First-principles data

trigonal AcScTeO₆ (space group P312, #149), -1% [0001] uniaxial strain by HSE06+BSE => refractive index at λ = 589 nm from the Bethe–Salpeter equation 2.015
rhombohedral CdGa₂SiO₆ (space group R3, #146) by PBEsol => calculated bandgap 2.26 eV